crystal; case; method; result
the transition state of the gas-phase protolysis Ru(C2H5)Cp(CO)2 + HBr → RuCpBr(CO)2 + C2H6; singlet path, step 1 of 2; ωB97X-D3(BJ); "magnitude of the imaginary frequency 1211 cm-1; Ru-H distance (additional bond between the two reactants) 1.99 Å; Ru-H Mayer bond order (additional bond between the two reactants) 0.17; total Hirshfeld charge on the first reactant's atoms 0.38 e"
transition state of the gas-phase protolysis Pt(CH2CHCH2)2 + CH3C(O)OH → Pt(CH2CHCH2)(CH3C(O)O) + CH3CHCH2; singlet path; ωB97X-D3(BJ); "magnitude of the imaginary frequency 1281 cm-1; total Hirshfeld charge on the first reactant's atoms 0.08 e"
transition state of the gas-phase protolysis Ti(N(CH3)2)2Cl2 + HI → Ti(N(CH3)2)2ClI + HCl; singlet path; ωB97X-D3(BJ); "magnitude of the imaginary frequency 285 cm-1; total Hirshfeld charge on the first reactant's atoms 0.04 e"
the transition state of the gas-phase abstraction SiH2I2 + SiCl3 → SiH2I + SiCl3I; doublet path; ωB97X-D3(BJ); "magnitude of the imaginary frequency 122 cm-1; total Hirshfeld charge on the first reactant's atoms 0.02 e; net spin population on the first reactant's atoms 0.58"
the transition state of the gas-phase abstraction Zn(C2H5)2 + NH2 → Zn(CH3CH)(C2H5) + NH3; doublet path; ωB97X-D3(BJ); "magnitude of the imaginary frequency 1541 cm-1; total Hirshfeld charge on the first reactant's atoms 0.09 e; net spin population on the first reactant's atoms 0.44"
gas-phase oxidative-addition TS for IrH(CO)3 + Si2H6 → IrH(SiH3)2(CO)3; singlet path; ωB97X-D3(BJ); "magnitude of the imaginary frequency 177 cm-1; total Hirshfeld charge on the first reactant's atoms 0.07 e"
TS for the homogeneous vapor-phase exchange of ligands that converts PtCl2(CO)2 and GeH4 into PtHCl(CO)2 and GeH3Cl; singlet path, step 1 of 2; ωB97X-D3(BJ); "magnitude of the imaginary frequency 196 cm-1; Pt-Ge distance (additional bond between the two reactants) 2.68 Å; Pt-Ge Mayer bond order (additional bond between the two reactants) 0.30; total Hirshfeld charge on the first reactant's atoms -0.07 e"
saddle point of the gas-phase RhCl3 + CH3C(O)OH → Rh(CH3C(O)O)Cl2 + HCl protolysis step; triplet path; ωB97X-D3(BJ); "magnitude of the imaginary frequency 595 cm-1; total Hirshfeld charge on the first reactant's atoms 0.03 e; net spin population on the first reactant's atoms 1.85"
the transition state of the gas-phase ligand exchange Ti(CH3)Cl3 + SiH3N(CH3)2 → Ti(N(CH3)2)Cl3 + SiH3CH3; singlet path; ωB97X-D3(BJ); "magnitude of the imaginary frequency 283 cm-1; Ti-Si distance (additional bond between the two reactants) 2.59 Å; Ti-Si Mayer bond order (additional bond between the two reactants) 0.38; Ti-H distance (additional bond between the two reactants) 2.03 Å; Ti-H Mayer bond order (additional bond between the two reactants) 0.26; total Hirshfeld charge on the first reactant's atoms -0.10 e"
transition state of the gas-phase abstraction Si(CH3)3(N(CH3)2) + NH2 → Si(CH2)(CH3)2(N(CH3)2) + NH3; doublet path; ωB97X-D3(BJ); "magnitude of the imaginary frequency 1772 cm-1; total Hirshfeld charge on the first reactant's atoms 0.06 e; net spin population on the first reactant's atoms 0.47"
TS for the homogeneous vapor-phase exchange of ligands that converts TaI5 and SiH(CH3)3 into TaHI4 and SiI(CH3)3; singlet path; ωB97X-D3(BJ); "magnitude of the imaginary frequency 143 cm-1; Ta-Si distance (additional bond between the two reactants) 3.47 Å; Ta-Si Mayer bond order (additional bond between the two reactants) 0.14; total Hirshfeld charge on the first reactant's atoms -0.06 e"
transition state of the gas-phase silylation Ni(acac)2 + SiH2Cl2 → Ni(SiHCl2)(acac) + Hacac; "singlet path; Hacac: acetylacetone (enol), acac: acetylacetonate"; ωB97X-D3(BJ); "magnitude of the imaginary frequency 828 cm-1; Ni-H distance (additional bond between the two reactants) 1.58 Å; Ni-H Mayer bond order (additional bond between the two reactants) 0.33; total Hirshfeld charge on the first reactant's atoms -0.03 e"
transition state of the gas-phase protolysis Cu(dmap)2 + CH3OH → Cu(CH3O)(dmap) + Hdmap; "doublet path; Hdmap: 1-dimethylamino-2-propanol, dmap: 1-dimethylamino-2-propoxide"; ωB97X-D3(BJ); "magnitude of the imaginary frequency 249 cm-1; total Hirshfeld charge on the first reactant's atoms 0.26 e; net spin population on the first reactant's atoms 0.99"
transition state of the gas-phase ligand exchange Mo((CH3)3CN)2(N(CH3)2)2 + SiH2Cl2 → Mo((CH3)3CN)2(N(CH3)2)Cl + SiH2ClN(CH3)2; singlet path; ωB97X-D3(BJ); "magnitude of the imaginary frequency 128 cm-1; Mo-Cl distance (additional bond between the two reactants) 3.20 Å; Mo-Cl Mayer bond order (additional bond between the two reactants) 0.20; total Hirshfeld charge on the first reactant's atoms 0.18 e"
WOCl4 + HBr → W(OH)BrCl4 addition transition state in the gas phase; singlet path; ωB97X-D3(BJ); "magnitude of the imaginary frequency 1351 cm-1; total Hirshfeld charge on the first reactant's atoms -0.05 e"
TS for the homogeneous vapor-phase exchange of ligands that converts IrH3F3 and AlH3 into IrH4F2 and AlH2F; quartet path; ωB97X-D3(BJ); "magnitude of the imaginary frequency 194 cm-1; F-Al distance (additional bond between the two reactants) 1.81 Å; F-Al Mayer bond order (additional bond between the two reactants) 0.67; total Hirshfeld charge on the first reactant's atoms -0.14 e; net spin population on the first reactant's atoms 1.92"
transition state of the gas-phase reaction HfCp2Cl2 + SiH(OSiH3)3 → HfHCpCl2 + Si(OSiH3)3(cyclo[CHCHCHCHCH]); "singlet path; second reactant: a molecular model of a hydride; surface modeled: silica"; ωB97X-D3(BJ); "magnitude of the imaginary frequency 58 cm-1; Hf-Si distance (additional bond between the two reactants) 3.53 Å; Hf-Si Mayer bond order (additional bond between the two reactants) 0.13; C-Si distance (additional bond between the two reactants) 2.59 Å; C-Si Mayer bond order (additional bond between the two reactants) 0.17; total Hirshfeld charge on the first reactant's atoms 0.26 e"